Relaxed structures from a DFT study of a free-standing (101) film of 8 cation layers cut from polar orthorhombic (Pca21) ZrO2; polar axis c, with 3 H2O taken up on each face per 37 Å² cell

They can include metastable forms, forms that only their symmetry keeps from distorting, and reference structures, such as a clean host or a free molecule. Many lattices were held, and may come from another functional. Learned potentials proposed many of the starting structures, and made any amorphous part.

A film (12 H, 38 O and 16 Zr atoms), relaxed in r2SCAN+rVV10:
66
Lattice="5.0622 0 0 0 7.3253 0 0 0 31.9" pbc="T T F"
H 1.234 4.276 7.019
H 2.256 7.175 7.215
H 0.303 6.212 7.66
O 0.108 7.198 7.739
O 0.788 4.644 7.785
H 4.145 7.283 7.824
O 2.698 7.292 8.062
H 4.268 2.406 8.485
H 3.096 5.704 8.699
O 4.91 2.29 9.195
O 3.103 5.025 9.403
Zr 1.212 0.526 9.547
O 2.346 2.274 9.602
Zr 1.206 4.064 9.742
O 0.503 5.991 10.228
O 2.763 0.123 11.087
Zr 3.677 2.163 11.179
O 0.382 1.119 11.34
Zr 3.785 5.634 11.426
O 2.483 3.966 11.464
O 5.011 3.814 11.551
Zr 1.408 0.269 13.032
O 2.793 1.99 13.021
O 4.816 6.422 13.019
O 2.431 5.671 13.192
Zr 1.41 3.691 13.316
O 0.354 1.987 13.841
O 0.316 4.551 14.827
O 2.372 0.233 14.888
Zr 3.744 5.757 14.911
O 2.71 3.687 14.988
Zr 3.769 1.827 15.133
O 4.8 0.058 15.661
O 4.8 2.66 16.709
O 2.705 5.634 16.672
Zr 1.385 3.846 16.764
O 2.417 1.817 16.885
Zr 1.379 7.274 16.972
O 0.302 5.479 17.492
O 2.413 3.772 18.545
O 0.314 0.732 18.561
Zr 3.749 1.952 18.592
O 2.708 7.217 18.694
Zr 3.782 5.39 18.859
O 4.82 3.577 19.365
O 2.662 1.833 20.322
Zr 1.379 0.031 20.429
O 2.313 5.369 20.532
O 4.746 6.184 20.459
Zr 1.405 3.475 20.682
O 0.288 1.695 21.247
O 2.87 3.457 22.245
O 2.466 7.322 22.178
O 0.383 4.423 22.304
Zr 3.578 5.468 22.35
Zr 3.742 1.62 22.504
H 0.394 3.798 23.083
O 4.766 7.106 23.17
H 0.663 7.055 23.267
O 5.029 2.471 23.98
H 1.445 1.986 24.291
O 3.078 5.274 24.282
O 2.382 1.608 24.411
H 2.252 0.704 24.722
H 4.544 2.836 24.729
H 3.56 5.85 24.881

A film (12 H, 38 O and 16 Zr atoms), relaxed in r2SCAN+rVV10:
66
Lattice="5.0622 0 0 0 7.3253 0 0 0 31.9" pbc="T T F"
H 1.237 4.286 7.001
H 2.246 7.179 7.198
H 0.293 6.214 7.641
O 0.097 7.2 7.72
O 0.779 4.646 7.765
H 4.134 7.284 7.806
O 2.688 7.293 8.044
H 4.258 2.408 8.466
H 3.085 5.705 8.68
O 4.9 2.292 9.176
O 3.093 5.025 9.383
Zr 1.2 0.526 9.529
O 2.335 2.274 9.585
Zr 1.196 4.065 9.723
O 0.49 5.992 10.209
O 2.751 0.123 11.072
Zr 3.666 2.164 11.161
O 0.37 1.119 11.321
O 2.473 3.968 11.444
Zr 3.774 5.634 11.408
O 5.001 3.814 11.534
Zr 1.398 0.269 13.014
O 2.781 1.995 13.001
O 4.805 6.421 13
O 2.42 5.669 13.178
Zr 1.399 3.691 13.296
O 0.342 1.984 13.82
O 0.298 4.541 14.802
O 2.367 0.242 14.865
Zr 3.734 5.758 14.894
O 2.696 3.683 14.976
Zr 3.763 1.829 15.113
O 4.796 0.056 15.636
O 2.681 5.651 16.642
O 4.796 2.647 16.691
Zr 1.376 3.844 16.743
O 2.407 1.808 16.878
Zr 1.361 7.277 16.954
O 0.276 5.467 17.454
O 0.277 0.699 18.546
O 2.423 3.801 18.504
Zr 3.733 1.954 18.577
O 2.681 7.197 18.704
Zr 3.786 5.392 18.834
O 4.833 3.556 19.34
O 2.613 1.887 20.27
Zr 1.358 0.031 20.419
O 4.781 6.108 20.437
O 2.328 5.329 20.562
Zr 1.371 3.477 20.685
O 0.262 1.668 21.223
O 2.567 0.035 22.048
O 2.829 3.417 22.343
O 0.306 4.327 22.343
Zr 3.538 5.461 22.339
Zr 3.786 1.61 22.538
H 0.363 3.718 23.127
O 4.796 7.005 23.11
H 0.61 6.819 23.471
O 0.053 2.332 24.041
O 2.588 5.649 24.139
H 1.578 1.602 24.343
O 2.509 1.258 24.463
H 2.127 4.88 24.484
H 2.454 0.285 24.571
H 4.685 2.413 24.899
